We ran PBEsol on r2SCAN+rVV10 geometries on a substrate-free film of 6 cation layers cut parallel to (0001) from a wurtzite-type ZnO crystal (P63mc) (2×2 slab, Cl⁻ on the positive side and H⁺ on the negative side, each at a coverage of 4 per 36 Å²) (remark: not checked against measurements; includes the effect of the field from its faces' net charge) and found that its surface excess energy per unit area relative to the parent crystal and gaseous HCl at 0 K, averaged over both sides is 0.349 J m⁻² and its energy above the bulk hexagonal wurtzite phase (P63mc) plus free HCl at 0 K is 65.7 meV per cation.
We ran r2SCAN on r2SCAN+rVV10 geometries on a substrate-free film of 6 cation layers cut parallel to (0001) from a wurtzite-type AlN crystal (P63mc) (1 H⁺ on the negative surface balanced by as many NH2⁻ on the positive surface, adsorbed in a 33 Å² (2×2) cell) (remark: not checked against measurements; unsure, as the film's gap is nearly or fully closed in r2SCAN+rVV10; without spin, though a triplet is lower in r2SCAN+rVV10; includes the effect of the field from its faces' net charge; it may have no barrier to the lower form; only metastable) and found that its surface excess energy per unit area relative to the parent crystal and gaseous NH3 at 0 K, averaged over both sides is 2.552 J m⁻² and its energy above the bulk hexagonal wurtzite phase (P63mc) plus free NH3 at 0 K is 442.3 meV per cation.
We ran r2SCAN+rVV10 on a free-standing HfO2 slab (parent phase: polar orthorhombic Pca21, orientation: (111), cation layers: 10) (without surface passivation, polar axis along [001]) (remark: not checked against measurements; includes the effect of the field from its faces' net charge) and found that its slab energy in excess of the bulk crystal divided by the total area of both surfaces is 1.959 J m⁻² and its E_rel (reference: bulk monoclinic P21/c) is 319.4 meV per cation.
We ran r2SCAN+rVV10 on a free-standing Hf0.5Zr0.5O2 slab (parent phase: polar orthorhombic Pca21, orientation: (011), cation layers: 8) (polar c axis, layer-by-layer Hf/Zr ordering, 3 adsorbed HCl per face per 37 Å² surface unit cell) (remark: not checked against measurements; includes the effect of the field from its faces' net charge; it may have no barrier to the lower form; only metastable) and found that its surface excess energy per unit area relative to the parent crystal and gaseous HCl at 0 K, averaged over both sides is -0.055 J m⁻², its relative energy (references: bulk monoclinic P21/c and free HCl, 0 K) is 22.7 meV per cation and its E_rel with respect to the lowest minimum located for this film is 18 meV per cation.
We ran r2SCAN on r2SCAN+rVV10 geometries on a free-standing ZrO2 slab (parent phase: polar orthorhombic Pca21, orientation: (111), cation layers: 5) (polar along c, each face carrying 4 × 2 F in place of 4 O per 46 Å²) (remark: not checked against measurements; includes the effect of the field from its faces' net charge) and found that its excess energy normalised to surface area, averaged over both sides, taking the crystal and free HF and H2O at 0 K as zero is -1.216 J m⁻² and its energy with respect to the bulk monoclinic (P21/c) phase and isolated HF and H2O molecules at 0 K is -297.2 meV per cation.